Calculated properties

Compound	Case	Method	Remark	Result
single Ti dopant replacing a host atom 5.2 Å under the Rh(110) surface	-	rev-vdW-DF2	-	h_Ti above the clean-surface top atomic plane -5.26 Å; off-site relaxation distance of titanium 0.03 Å; distance between Ti and the closest Rh atom 2.65 Å; Bader charge of the titanium atom 1.39 e; maximum relaxation distance of any host atom 0.04 Å
clean W(110)	reaction [C4H4S]* + Mo(CO)6 → [C4H4S]Mo(CO)5* + CO at a full inhibitor layer of thiophene (bound by thiophene → C4H4S*; 2.7 per nm²), 10 Pa gas pressure, 1.48 nm² cell	transition-state theory on r2SCAN+rVV10	not checked against measurements; from a constrained structure, not a true saddle; other bonds change too; the top may be a constrained point on the way into the layer; with estimated vibrations	log10 of net reaction events per site per second at 150 °C, disregarding competing reactions -3.3; log10 of net reaction events per site per second at 250 °C, disregarding competing reactions -3.1; log10 of net reaction events per site per second at 350 °C, disregarding competing reactions -2.9
AlH<sub>2</sub>Cl on the (111) surface of iridium	-	detailed balance with unit sticking on r2SCAN+rVV10//rev-vdW-DF2	the same calculation in rev-vdW-DF2 missed its lab check on binding energies; a bond is so stretched that an adsorbate may be little more than its pieces	common logarithm of the desorption rate coefficient k<sub>des</sub> in s⁻¹ at 200 °C -33.0; common logarithm of the desorption rate coefficient k<sub>des</sub> in s⁻¹ at 300 °C -24.4; common logarithm of the desorption rate coefficient k<sub>des</sub> in s⁻¹ at 400 °C -18.3
the gas-phase dissociative ionization e⁻ + HfF(NMe2) → HfF⁺ + NMe2 + 2 e⁻	-	CCSD(T)//ωB97X-D3(BJ)	not checked against measurements	thermochemical threshold E<sub>th</sub>(0 K) 11.21 eV
gas-phase electron-impact dissociative ionization e + SiH(OH)<sub>2</sub> → Si(OH)<sub>2</sub>⁺ + H + 2e	-	r2SCAN-D4//ωB97X-D3(BJ)	not checked against measurements	thermochemical threshold E<sub>th</sub>(0 K) 10.74 eV
melt-quenched amorphous InGaZnO<sub>4</sub> (quench rate 270 K/ps)	Zn atom (neighbours O at 1.91, 1.96, 1.99 and 2.03 Å; nearest metal Zn at 2.91 Å), defect-free, melt-quenched sample 2	HSE06 ΔSCF on r2SCAN geometries	not checked against measurements; a learned potential made the glass	E<sub>B</sub>(Zn 2p) − ⟨E<sub>B</sub>(Zn 2p, defect-free film)⟩ -0.01 eV
displacement of H<sub>2</sub>O from [In(NH<sub>3</sub>)<sub>4</sub>(H<sub>2</sub>O)<sub>2</sub>]³⁺ by NH<sub>3</sub> to form [In(NH<sub>3</sub>)<sub>5</sub>(H<sub>2</sub>O)]³⁺ in aqueous solution	-	DLPNO-CCSD(T)/CBS//B3LYP-D4 plus ωB97M-V/SMD solvation with no outer waters	the same calculation in ωB97M-V/SMD missed its lab check; the method's mean absolute error on like measurements is 9.5 log units	log K for binding at 25 °C 4.1
reaction O2* → 2 O* on Ru/Si-terminated CsCl-type RuSi(110) precovered with 13.4 O per nm²	A = 0.97 nm²	harmonic transition-state theory on optB88-vdW//rev-vdW-DF2	the same calculation in rev-vdW-DF2 missed its lab check on clean surfaces' barriers; the surface itself rearranges; the layer rearranges into a higher form than its reference, and a lower one may exist; an adsorbed state may be short-lived; it may split as it lands; the layer has a lower arrangement that the search missed; may include a further rebuilding of the surface; the path may rise further; only an estimate, as no saddle converged	log10(k<sub>1</sub>/s⁻¹), forward step, T = 200 °C 12.0; log10(k<sub>1</sub>/s⁻¹), forward step, T = 300 °C 12.1; log10(k<sub>1</sub>/s⁻¹), forward step, T = 400 °C 12.2